Calculated properties

We ran r²SCAN ΔSCF on r²SCAN+rVV10 geometries on a surface Ti atom (bonded to 5 O, and to O of the adsorbate; 1.6 Å below the adsorbate-free surface's top heavy atom) beside the adsorbed product of the step O-Ti(C5Me5)(OMe)2* + H2O → O-Ti(C5Me5)(OH)(OMe)* + MeOH (earlier: Ti(C5Me5)(OMe)3 binds at O-H and loses OMe as MeOH) on hydroxyl-covered anatase TiO<sub>2</sub>(001) with a terminal OH density of 4.7 × 10¹⁴ cm⁻² (coverage = 0.78/nm2) (remark: its lab check passed, but had no case like this; the real surface's full reconstruction is left out; its calibration, in a metal, may not carry over; the product may have lower forms; less sure, as electrons probably drifted into a level that the hole pulls down; less sure for a transition metal in a compound) and found that its Ti 2p3/2 core-level binding energy (CLBE, from the surface's pre-adsorption vacuum level, aligned to one measured peak) is 463.50 eV.
When an O atom (bonded to 1 Ga and 3 Zn; 3.63 Å from the defect) at an O vacancy (charge +2; the missing O was bonded to 2 Ga and 1 Zn; nearest metals Ga at 3.0 Å, Zn at 3.0 Å, Ga at 3.0 Å, Ga at 3.0 Å and Ga at 3.7 Å) in a-GaZnO (Ga:Zn = 1:1) is calculated with r2SCAN meta-GGA (remark: not checked against measurements; a learned potential made the glass; includes a lasting rearrangement of the glass; without the cell's charged background, about 0.2 eV higher per unit of positive charge; with the core hole its sign may differ), the O 1s BE shift (initial state only) vs. mean O BE of the defect-free film is 0.65 eV and the O 1s BE shift (initial state only, same atom, defective minus pristine) is 0.04 eV.
We ran rev-vdW-DF2 on an ordered monolayer of the phosphonic acid C2H7O3P (R-PO(OH)2 → RPO3H* + ½ H2, R = ethyl) on unmodified aluminum (111) (molecular coverage 4.15 nm⁻², 2 per periodic cell) (remark: not checked against measurements; a thicker slab binds a little more weakly) and found that its ΔE<sub>rxn</sub> per molecule (vs uncoated surface + gas, negative if favourable) is -2.62 eV and its area-normalized reaction energy with respect to the uncoated substrate and the vapor (negative values favorable) is -10.9 eV/nm².
We ran HSE06 on r²SCAN geometries on an O atom (bonded to 4 In at 2.11 to 2.52 Å) in a-InGaO (In:Ga = 2:1) (no defects, quench #3) (remark: such values missed their lab check; a learned potential made the glass) and found that its ¹⁷O C_Q is -3.86 MHz.